According to GGA-PBEsol, a sheet of Zn3CoBr8 has a net moment of 0.25 μB/atom.
At the PET-MAD-S 1.6 (machine-learned potential) level, a (010)-oriented surface of α-gallium (7.8 Å film) shows a surface energy of 0.97 J/m2. As measured, Ga (Cmce) has a mean surface energy of 0.77 J/m² (293 K).
According to r²SCAN, Hg replacing Sc (site 3 of 3) in InSc₃N₄ in Pmm2 (+2% biaxial strain in the (001) plane ({10-10} of the parent hexagonal lattice), 1 in 12 substituted) (remark: doubtful: the moment doesn't fit the electron count, so bands are partly filled on this k-mesh) has a computed widest gap near the Fermi level of 1.247 eV and a computed gap between filled and empty levels of 0.000 eV.
At the r2SCAN+rVV10 level, a Cd<sub>Al</sub> center in AlBN<sub>2</sub> in Pmc2<sub>1</sub> (1 in 8) shows a net spin moment of the cell of 1 μB and a largest spin moment on one atom of 0.189 μB.
At the PBE+D3(BJ) level, Sb substituting for Te in trigonal Te in P3221 (1 in 27) shows a lattice constant a of 4.344 Å, a lattice constant c of 5.880 Å, a mean distance from the doped site to its 2 nearest neighbours of 2.928 Å and a change in volume per atom of -0.744 %.
According to GGA-PBE, a (110)-oriented surface of NiCu in Pm-3m (4.0 Å film) has a mean distance to the nearest neighbour of 2.449 Å, a distance between the film's outermost nuclei of 2.465 Å and a shortest distance between two atoms of 2.449 Å.
At the GGA-PBEsol level, a (10-10)-oriented surface of anti-NiAs-type niobium nitride (5.1 Å film) shows a work function of 3.60 eV. In experiments on NbN (phase not stated), the work function is 3.92 eV.
According to rSCAN, the (0001) surface of hexagonal-diamond Ge in P63/mmc (10.1 Å film, hydrogen-capped) (remark: doubtful: it includes the strain energy of another functional's geometry) has a surface energy relative to the bulk and H2 molecules of 0.257 J/m².
According to GGA-PBE, ZrTaNbN<sub>3</sub> in Cm has a density of states within about 0.4 eV of the Fermi level of 0.328 states/eV per atom.
At the GGA-PBE level, a (110)-oriented surface of PdNiGeSi in Pmm2 (7.0 Å film) shows a density of states within about 0.2 eV of the Fermi level of 0.371 states/eV per atom.
According to GGA-PBEsol, a Pb<sub>Sn</sub> center in HfSnO<sub>4</sub> in Pmn2<sub>1</sub> (1 in 4) has a computed widest gap near the Fermi level of 1.397 eV and a computed gap between filled and empty levels of 1.397 eV.
At the DFT-LDA level, a (100)-oriented surface of SrSnP in P4/nmm (8.6 Å film) (remark: doubtful: it includes the strain energy of another functional's geometry) shows a surface energy of 0.90 J/m2.